With r2SCAN+D3(BJ), we obtain for BCl3 [P63/m] (at 8 GPa) a bulk modulus K of 51 GPa.
With MACE-MPA-0+D3(BJ) (machine-learned potential), we obtain for RbKCdO$_{2}$ [I4mm, tetragonal] a bulk modulus K of 29 GPa.
Calculations on NOBr [Pnma, orthorhombic] with rVV10 yield a bulk modulus K of 14 GPa.
Calculations on Ba$_{2}$SiSSe$_{3}$ [P2$_{1}$/m, monoclinic] with SevenNet-l3i5+D3(BJ) (machine-learned potential) yield a bulk modulus K of 31 GPa.
With EAM (force field), we obtain for Co2CuAl [P4/mmm] a bulk modulus K of 88 GPa.
With r²SCAN, we obtain for NbW$_{4}$Mo [C2/m, monoclinic] a bulk modulus K of 288 GPa.
With SevenNet-0+D3(BJ) (machine-learned potential), we obtain for Cs$_{2}$Li$_{2}$ZrSe$_{4}$ [C222, orthorhombic] a bulk modulus K of 20 GPa.
With r2SCAN+D3(BJ), we obtain for BaIn$_{2}$O$_{4}$ [R$\bar{3}$m, rhombohedral] a bulk modulus K of 100 GPa.
Calculations on alpha-NbO2 [I41/a] with HISS yield a bulk modulus K of 263 GPa. Experiment gives NbO2 (I41/a) a bulk modulus of 234.19 GPa (tetragonal, 296 K, isothermal, Hill average from single-crystal constants, ultrasonic pulse).
With MACE-MPA-0+D3(BJ) (machine-learned potential), we obtain for C$_{16}$H$_{8}$Br$_{2}$As$_{2}$O$_{2}$ [P2$_{1}$/c, monoclinic] (remark: doubtful: the cells may differ in a second way, such as a distortion that only some of them made, so their differences needn't come from the stated change) a bulk modulus K of 17 GPa.
With GGA-PBEsol, we obtain for Na2MnS2 [Ibam] (on the lattice of Na2CoS2) a bulk modulus K of 42 GPa.
Calculations on BaCaSb [P4/nmm] with r²SCAN yield a bulk modulus K of 30 GPa.